First-principles data

1. Ge1 Ti1 (P63mc), with the lattice vectors of SnGe: HSE06 hybrid DFT calculated direct band gap 1.150 eV
2. zinc-blende ZnSe (F-43m): DFT (PBEsol) calculated direct band gap 1.241 eV; vs experiment: band gap 2.7 eV (p-type)
3. tetragonal MgF2, under 9 GPa pressure: DFT (PBE) calculated direct band gap 7.388 eV; vs experiment: MgF2 (P42/mnm) at ambient pressure: band gap 12.0 eV
4. dolomite-type MgB2SnO6: DFT-LDA calculated direct band gap 3.752 eV